DFT results

## HgMgSe₂ (space group I-42d, #122)
r2SCAN+rVV10 results
mass density: 5.79 g cm⁻³
E_hull (compound itself excluded from the hull): 36 meV per atom
E_coh per atom: 2.82 eV atom⁻¹